formula & symmetry & method & V/N [Å³ per atom] \\
\hline
PtCu2AuZn4 & Pmm2 & r²SCAN & 13.8 \\
NaPuGe2Br8 & P-1 & r2SCAN+U & 33.1 \\